First-principles data

α-cristobalite SiO₂(101) with 4.9 F per square nanometre, onto which 1.2 HF per square nanometre were added, recoil ejection of H2O from the surface, kick along the outward normal to the group H2O as a whole, which has no covalent bonds to the surface and whose O lies 0.46 Å below the highest atom, 1.63 nm² cell at 0 K, one trajectory after a recoil of 0.2623 eV; r2SCAN molecular dynamics (remark: may be off, as the trajectory didn't conserve energy well); magnetic moment enclosed by the atom-centred spheres of the H₂O at a simulation time of 31.3 fs 0.00 μ_B; magnetic moment enclosed by the atom-centred spheres of the H₂O at a simulation time of 62.8 fs 0.00 μ_B; magnetic moment enclosed by the atom-centred spheres of the H₂O at a simulation time of 97.3 fs 0.00 μ_B; magnetic moment enclosed by the atom-centred spheres of the H₂O at a simulation time of 133.3 fs 0.00 μ_B; magnetic moment enclosed by the atom-centred spheres of the H₂O at a simulation time of 169.3 fs 0.00 μ_B